Calculated properties

β-Si₃N₄(10-10) surface without terminating groups, etch step *NH + HBr(g) → Br (on 1 Si) + *NH-H (HBr splitting its H-Br bond; once the site has reacted with 1 HBr), simulation cell of 1.32 nm² / r2SCAN+rVV10 (remark: not checked against measurements; other bonds change too) / energy of the product state with respect to the non-interacting reactants: -4.10 eV
amorphous SiO₂ film surface with an areal OH density of 4.1/nm², reaction [C2H3O2]* + Hf(NEtMe)4 → NEtMe* + [C2H3O2]Hf(NEtMe)3 (Hf(NEtMe)4 = tetrakis(ethylmethylamido)hafnium) at a full inhibitor layer of acetic acid (bound by AcOH + OH* → C2H3O2* + H2O; 3.4 per nm²), A = 1.45 nm² per cell / ωB97M-V//r2SCAN+rVV10 (remark: not checked against measurements; one patch of a glass that a learned potential made; the slab has a lower form) / reaction energy from the separated reactants to the adsorbed products: -1.79 eV / overall reaction energy, separated reactants to separated products: -0.69 eV
reaction CH₃N(C)CH₂CHCH₂* + O* → CH₃N(C)CH₂CCH₂* + OH* on the Ni(111) surface / r2SCAN+rVV10//rev-vdW-DF2 (remark: not checked against measurements) / energy of reaction with all species adsorbed separately: 0.14 eV
amorphous Al₂O₃ film surface with an areal OH density of 7.2/nm², reaction OH* + PhPO3H2 → C6H6O3P* + H2O (PhPO3H2 = phenylphosphonic acid), A = 1.11 nm² per cell / optB88-vdW//r2SCAN+rVV10 (remark: not checked against measurements; one patch of a glass that a learned potential made; the slab has a lower form) / reaction energy from the separated reactants to the adsorbed products: -2.33 eV / overall reaction energy, separated reactants to separated products: -1.26 eV / energy cost of desorbing the volatile by-product: 1.07 eV
bare Ru(0001), reaction MoCl5 → MoCl4* + Cl* at a full inhibitor layer of acetylacetone (enol) (bound by Hacac → C5H7O2* + ½ H2; 2.5 per nm²), 1.57 nm² cell / r2SCAN+rVV10 (remark: not checked against measurements; the inhibitors move aside, over an unknown barrier) / reaction energy from the separated reactants to the adsorbed products: -3.89 eV
elementary step Ni(CH₃NC(CH₂)NCH₃)_ad → Ni_ad + CH₃NC(CH₂)NCH₃_ad on silicon-terminated NiSi₂(111) / RPBE//rev-vdW-DF2 (remark: this method puts whole depositions too far uphill) / energy of reaction with all species adsorbed separately: -0.33 eV
the reaction COOH* → CO2* + H* on Al/Co-terminated CoAl(110) / optB88-vdW//rev-vdW-DF2 (remark: not checked against measurements) / energy of reaction with all species adsorbed separately: -0.55 eV
amorphous Al2SiO5, reaction Al-O + H2O → Al-OH + H-O of one molecule with one Al-O bond, mean over 3 typical bonds / r2SCAN+rVV10 (remark: this method missed its lab check on reaction energies; a learned potential made the glass; the search is unsure in glasses with a metal; at some sites the attacked bond doesn't fully break) / E(product) − E(empty glass) − E(free molecule): 0.44 eV
reaction Ti(N(CH3)2)2(C2H5)Cl* → Ti(N(CH3)2)2(C2H4)Cl* + H* on Al-terminated Al3Ti(110) / RPBE//rev-vdW-DF2 (remark: this method puts whole depositions too far uphill) / energy of reaction with all species adsorbed separately: 0.53 eV
the reaction CHNH* → CNH* + H* on Si-terminated NbSi2(10-12) / rev-vdW-DF2 (remark: not checked against measurements) / energy of reaction with all species adsorbed separately: -0.16 eV
Si(CH₃)(OH)* → SiCH₃* + OH* on W(110) / RPBE//rev-vdW-DF2 (remark: not checked against measurements) / energy of reaction with all species adsorbed separately: -0.63 eV
the reaction Al(EtCp)Cl2* → AlCl2* + (EtCp)* on Al-terminated RuAl(100) / RPBE//rev-vdW-DF2 (remark: this method puts whole depositions too far uphill) / energy of reaction with all species adsorbed separately: 0.09 eV
the reaction TiCl3* → TiCl2* + Cl* on N/Ti-terminated TiN(100) / r2SCAN+rVV10//rev-vdW-DF2 (remark: this method puts whole depositions too far uphill) / energy of reaction with all species adsorbed separately: 0.53 eV
amorphous HfO2 with 6.7 OH per nm², reaction [CH3S]* + Hf(NMe2)4 → NMe2* + [CH3S]Hf(NMe2)3 (Hf(NMe2)4 = tetrakis(dimethylamido)hafnium) at a full inhibitor layer of methanethiol (bound by MeSH + OH* → CH3S* + H2O; 3.3 per nm²), less one molecule per cell,, 1.19 nm² cell / optB88-vdW//r2SCAN+rVV10 (remark: not checked against measurements; in the adsorbed product the ligand only bridges to the surface; one patch of a glass that a learned potential made) / reaction energy from the separated reactants to the adsorbed products: -1.14 eV
reaction Ni(Cp)* + H* → Ni* + CpH* on Al/Ni-terminated NiAl(110) / rev-vdW-DF2 (remark: this method puts whole depositions too far uphill) / energy of reaction with all species adsorbed separately: 1.64 eV
surface reaction AlH₃* + CuCl* ⟶ AlH₃Cl* + Cu* on the Al-terminated (001) slab of θ-phase CuAl₂ / optB88-vdW//rev-vdW-DF2 (remark: this method puts whole depositions too far uphill; the surface itself rearranges) / energy of reaction with all species adsorbed separately: -0.12 eV
amorphous TiO₂ film surface with an areal OH density of 4.1/nm², reaction O-[C5H13O2Si]* + MoO2Cl2 → O-MoOCl2(O[C5H13O2Si])* at a full inhibitor layer of trimethoxy(propyl)silane (bound by Si(nPr)(OMe)3 + H* → SiC5H13O2* + CH4O; 2.0 per nm²), less one molecule per cell,, A = 1.46 nm² per cell / HSE06-D3(BJ)//r2SCAN+rVV10 (remark: not checked against measurements; one patch of a glass that a learned potential made; other bonds change too) / reaction energy from the separated reactants to the adsorbed products: -0.85 eV
HCOOH(ads) → HCOO(ads) + H(ads) on Mo(110) at a CH₂CHCH₂ precoverage of 2.7 nm⁻², in-plane cell area 1.12 nm² / optB88-vdW//rev-vdW-DF2 (remark: not checked against measurements) / energy of reaction with all species adsorbed separately: -1.40 eV
loss of one H atom from adsorbed CH₂C(C)OH to the Rh(211) surface, leaving CHC(C)OH* and H* / optB88-vdW//rev-vdW-DF2 (remark: not checked against measurements) / energy of reaction with all species adsorbed separately: -0.34 eV
amorphous MoO3 with 4.1 OH per nm² (a model of molybdenum's native oxide), reaction O-H* + Ru(tmm)(CO)3 → O-Ru(CO)3(tmm·H)* (Ru(tmm)(CO)3 = tricarbonyl(trimethylenemethane)ruthenium) at a full inhibitor layer of (dimethylamino)trimethylsilane (bound by SiMe3(NMe2) + H* → SiC3H9* + C2H7N; 2.7 per nm²), 1.46 nm² cell / optB88-vdW//r2SCAN+rVV10 (remark: not checked against measurements; a surface atom is drawn up, over an unknown barrier; one patch of a glass that a learned potential made) / reaction energy from the separated reactants to the adsorbed products: -0.23 eV
otherwise clean Si(001)-2×1, with one Ge atom in the nearest like top site that isn't bonded to the site, reaction SiH2* → SiH* + H* (decomposition of an adsorbed fragment; the group's H moves to a surface Si atom that is bonded to its site) bridging neighbouring atoms of two dimers in one row (Si and Si), 2.36 nm² cell / HSE06-D3(BJ)//r2SCAN+rVV10 (remark: not checked against measurements; the reference surface relaxed to a lower form) / reaction energy ΔE: 0.23 eV / best-site reaction energy to the product, among the sites sampled: -0.34 eV
bond scission in adsorbed SiIOC(CH₃)(CHC(CH₃)(O)) yielding the adsorbates SiOC(CH₃)(CHC(CH₃)(O)) and I on the Si-terminated (011) facet of IrSi (cell edges b < a < c) / rev-vdW-DF2 (remark: not checked against measurements) / energy of reaction with all species adsorbed separately: 0.40 eV
the reaction C2H5* → CH3* + CH2* on Cu(111) / RPBE//rev-vdW-DF2 (remark: not checked against measurements) / energy of reaction with all species adsorbed separately: 1.22 eV
TiSi₂(131) surface step SiCl₃OCH(CH₃)₂(ad) → SiCl₂OCH(CH₃)₂(ad) + Cl(ad) (Strukturbericht C54, Si/Ti-terminated, cell edges a < b < c) / RPBE//rev-vdW-DF2 (remark: not checked against measurements) / energy of reaction with all species adsorbed separately: -2.27 eV
the reaction CHCC(C)CHCHC* + O* → CCHCHC(C)CC* + OH* on Ir(211) / optB88-vdW//rev-vdW-DF2 (remark: not checked against measurements) / energy of reaction with all species adsorbed separately: 0.34 eV
(110) facet of ZnF₂, ligand transfer F* + AlCl(CH3)2 → Cl* + AlF(CH3)2, which hands Cl to a top Zn atom (originally bonded to 5 F), surface area of 1.65 nm² per cell / HSE06-D3(BJ)//r2SCAN+rVV10 (remark: not checked against measurements; the product has a lower form) / overall reaction energy, separated reactants to separated products: 0.15 eV / energy of the desorbed gaseous product relative to its adsorbed state: 1.74 eV
the reaction Al(CH2CHCH2)(N(CH3)2)2* → Al(CH2CHCH2)(N(CH3)2)* + N(CH3)2* on Al/Ir-terminated IrAl(110) / RPBE//rev-vdW-DF2 (remark: this method puts whole depositions too far uphill) / energy of reaction with all species adsorbed separately: 0.25 eV
otherwise clean silicon (001) surface with 2×1 periodicity and a single arsenic atom immediately below the reaction site, reaction Cl* + H* → HCl(g) (recombinative desorption) at the two atoms of one dimer (Si-Cl and Si-H), A = 2.36 nm² per surface cell / rev-vdW-DF2//r2SCAN+rVV10 (remark: not checked against measurements) / energy of reaction to the separated products: 2.65 eV
SiBr₃Cl* → SiBr₂Cl* + Br* on Si-terminated TiSi(210) (b < c < a) / r2SCAN+rVV10//rev-vdW-DF2 (remark: not checked against measurements) / energy of reaction with all species adsorbed separately: -1.85 eV
the reaction Al(CH3)Br2* → AlBr2* + CH3* on Al-terminated Al3Ta(110) / optB88-vdW//rev-vdW-DF2 (remark: this method puts whole depositions too far uphill) / energy of reaction with all species adsorbed separately: 0.57 eV
amorphous Ta₂O₅ film surface with an areal OH density of 4.7/nm², reaction O-H* + MoO2Cl2 → O-MoO2Cl* + HCl at a full inhibitor layer of ethanol (bound by EtOH + OH* → C2H5O* + H2O; 4.7 per nm²), less one molecule per cell,, A = 1.27 nm² per cell / optB88-vdW//r2SCAN+rVV10 (remark: not checked against measurements; one patch of a glass that a learned potential made; the slab has a lower form) / overall reaction energy, separated reactants to separated products: -0.10 eV
CH₂NCH* ⟶ CH₂NC* + H* at the Ni-terminated (100) facet of δ-phase Ni₂Si (lattice constants b < a < c) / rev-vdW-DF2 (remark: not checked against measurements) / energy of reaction with all species adsorbed separately: 0.11 eV